First-principles data

[GW (G0W0@PBEsol)] ordered Cs0.5K0.5Cl in R-3m, No. 166, at 6 GPa: theoretical band gap = 7.81 eV
[SevenNet-0 (machine-learned potential)] HfTaSnO6 in Imm2, No. 44: formation energy = -2.49 eV per atom
[PBE] PtCo2Al6 in P4/mmm, No. 123, at 2 GPa: change in volume = -1.566 %
[SevenNet-0 (machine-learned potential)] Ba2HfPbO6 in P4/mmm, No. 123 (remark: without LO-TO splitting): highest zone-center phonon = 684 cm⁻¹
[PBEsol] Y6ScAlN8 in C2/m, No. 12: shortest distance from Al to its first shell of neighbours = 2.228 Å, longest distance from Al to its first shell of neighbours = 2.303 Å
[LDA] B31 nickel monosilicide, -0.8% biaxial strain in the (001) plane: energy relative to the unstrained cell = 1.614 meV/atom, mean in-plane stress, positive in tension = -2.821 GPa
[ADP (force field)] hcp copper, -2.4% biaxial strain in the (11-20) plane (remark: without LO-TO splitting): highest zone-center phonon = 288 cm⁻¹
[LDA] ordered W0.5Mo0.5S2, 2D slab: lowest optical phonon at the zone centre (negative if imaginary) = 145.9 cm⁻¹
[PET-OMat-S (machine-learned potential)] PtSSe, sheet, +2% biaxial strain in its plane: energy relative to the unstrained cell = 8.236 meV/atom, mean in-plane stress, positive in tension = 1.631 N/m
[MACE-MPA-0 (machine-learned potential)] ordered ZnSe0.25Te0.75 in P4mm, No. 99 (remark: doubtful: it includes the strain energy of another functional's geometry): formation energy = -0.38 eV per atom
[rev-vdW-DF2] PbSnSSe in P-6m2, No. 187: volume = 35.7 Å³ per atom
[revTPSS] Cs2CdSe2O6 in R-3m: electron effective mass = 0.64 electron masses
[PET-OMat-S (machine-learned potential)] tungsten trisulfide (WS3) in P6/mmm, No. 191: volume = 27.7 Å³ per atom
[r2SCAN] CsPbBrCl2 in P4/mmm: hole mass (harmonic mean over directions) = 0.186 m_e
[SCAN] AuAg in R-3m, started as R-3m (remark: doubtful: it includes the strain energy of another functional's geometry): formation energy = -0.03 eV per atom; vs lab value: Ag0.5Au0.5 (alloy, Fm-3m): formation enthalpy -0.95 kcal/mol (solid solution)
[LDA] CdCl2-type nickel chloride, -1% biaxial strain in the (0001) plane (remark: doubtful): electron effective mass = 1.04 electron masses